LDA gives LiLa2AuO2S2 (P-4m2) a conduction-band effective mass of 0.33 m₀.
LDA predicts that TiNiCu2 (P21/m) has an average DOS within approximately ±0.2 eV of the Fermi level of 0.695 states/eV per atom.
QSGW predicts that AlBN2 (P3m1) has a theoretical band gap of 6.47 eV.
SCAN predicts that HgZnSSe (R3m) (remark: doubtful: it includes the strain energy of another functional's geometry) has a ΔHf of -0.47 eV atom⁻¹.